Q: What does r2SCAN give for C on O's site next to N on O's site in HfO2 (Pca21) (in its lowest form at each charge) (remark: not checked against measurements)?
A: The charge-state transition level (+/0) referenced to the VBM is 2.68 eV, the pressure coefficient of the (+1/0) transition level relative to the valence band maximum is -11 meV/GPa and the pressure coefficient of the (+1/0) transition level relative to the conduction band, as depth below the CBM is 22 meV/GPa.